Computed values

gaseous As(OEt), name: ethoxoarsenic by r2SCAN-D4//ωB97X-D3(BJ) (remark: the singlet is spin-contaminated, so the true gap is probably about twice this) -> singlet–triplet splitting ΔEST (singlet minus triplet, no ZPE) 0.27 eV
the gas-phase dissociative electron attachment e⁻ + SiH2Et2 → SiHEt2 + H⁻ by B2GP-PLYP-D3(BJ)//ωB97X-D3(BJ) (remark: not checked against measurements) -> minimum energy thermochemically required for the reaction at 0 K 3.37 eV
Si (space group Fd-3m), cleavage along a (100) plane doped with In at Si sites, In areal density 1.69 nm⁻², i.e. 1 per 4 in-plane primitive cells, uncharged cell, interlayer spacing 1.36 Å at the cut by r²SCAN -> largest site magnetic moment with the two halves moved rigidly far apart 0.19 μB
Ir(111), with a quarter layer of O in fcc hollows (2×2), C atom (in C2H5O; bonded to 3 H and C) of reacted Si(OEt)4 (split into C6H15O3Si (on Ir and O) and C2H5O (on Ir)), coverage 0.98 per nm² by PBEsol ΔSCF on r2SCAN+rVV10 geometries (remark: its lab check passed, but had no case like this; other products may be lower) -> C 1s core-level binding energy (CLBE, Fermi-level reference, aligned to one measured peak) 283.61 eV
fluorinated α-Al2O3(0001), with 15.3 bridging F per nm², recoil ejection of AlF from the surface, kick along the outward normal to the group AlF as a whole with ligands that it shared with its neighbours, which has 3 Al-O, 2 Al-F and 1 F-Al bonds to the surface and whose Al lies 0.84 Å below the highest atom, 1.37 nm² cell at 0 K, one trajectory after a recoil of 7.416 eV by r2SCAN molecular dynamics (remark: may be off, as the trajectory didn't conserve energy well) -> z(9.66 fs) − z(0) for AlF 0.510 Å, z(23.48 fs) − z(0) for AlF 1.07 Å, z(39.44 fs) − z(0) for AlF 1.56 Å, z(59.3 fs) − z(0) for AlF 2.07 Å, z(77.01 fs) − z(0) for AlF 2.52 Å, z(106.74 fs) − z(0) for AlF 3.01 Å
CsCl-type ZnZr by rev-vdW-DF2 (remark: not checked against measurements) -> Gf at 200 °C (harmonic phonon calculation) -0.275 eV/atom, Gf at 300 °C (harmonic phonon calculation) -0.270 eV/atom, Gf at 400 °C (harmonic phonon calculation) -0.265 eV/atom
clean (10-10)-oriented AlN surface, C atom (bonded to 3 H and Al; one of 2 alike) of intact adsorbed AlMe3, coverage 1.08 × 10¹⁴ cm⁻² by PBEsol ΔSCF on r2SCAN+rVV10 geometries (remark: not checked against measurements; at best metastable, as a reacted form is lower) -> C 1s core-level shift (CLS) referenced to C coordinated by 3 H and Al in the free AlMe3 molecule -1.54 eV
Zn at the Σ3 (112)[1-10] symmetric tilt grain boundary of bcc Mo, solute concentration at the boundary of 1 atom/0.73 nm² by GGA-PBEsol (remark: only its sign in r2SCAN was checked against measurements) -> change in ideal work of separation per segregant atom, Rice-Wang thermodynamic model, segregant at its most favourable site on either fracture surface (negative if embrittling) -1.04 eV